Computed values

Compound & System & Functional & Effective coordination number of Ca & Mean bond length of Ca [Å] & Effective coordination number of Hf & Mean bond length of Hf [Å] & Effective coordination number of O & Mean bond length of O [Å] \\
\hline
Ca-doped antipolar orthorhombic Pbca HfO2 with 3.12% Ca on the cation sites and 1.56% charge-compensating O vacancies on the O sites & Hf31CaO63 SQS supercell, one configuration, matched to the polar phase's (001) plane at 0% biaxial strain, own lowest-energy orientation & r²SCAN+rVV10 & 6.0 & 2.302 & 6.7 & 2.133 & 3.4 & 2.134 \\